formula  space group  system  theory  remark  defect formation energy [eV]
K$_2$BrCl  P4/mmm  neutral chlorine-on-bromine antisite defect, 32-atom supercell, referenced to the pure elements  DFT (r2SCAN)  -  -0.31
ZrSiS  P4/nmm  neutral B interstitial, 24-atom cell, from the pure elements  revPBE  doubtful: it includes the strain energy of another functional's geometry  3.54
Cu6AlSn  Pmm2  neutral Cu vacancy (site 1 of 4), 32-atom cell, from the pure elements  DFT-PBEsol  -  0.76
CuFeMn$_2$O$_6$  R3  neutral vacant copper site, 40-atom supercell, referenced to the pure elements  DFT (r2SCAN)  doubtful: it includes the strain energy of another functional's geometry  0.58